{"compound": "InN4Sc2Y", "space_group": "P2/m", "method": "WC", "hole mass (harmonic mean over directions) [m_e]": 0.401}
{"compound": "Ge2SiSn", "space_group": "P3m1", "system": "-3% axial strain in the [11-20] direction", "method": "LDA", "density of states within about 0.2 eV of the Fermi level [states/eV per atom]": 0.080, "energy relative to the unstrained cell [meV/atom]": 7.635, "uniaxial stress, positive in tension [GPa]": -3.327}
{"compound": "chalcopyrite lithium gallium telluride", "method": "PBEsol+D3", "calculated smallest direct gap [eV]": 1.791, "lab value": "band gap 2.41 eV (chalcopyrite, single crystal, 298 K)"}
{"compound": "Pb2SSe", "system": "isolated sheet, strained +0.5% along both in-plane axes", "method": "vdW-DF-cx", "remark": "doubtful", "mean electron mass [m_e]": 0.14}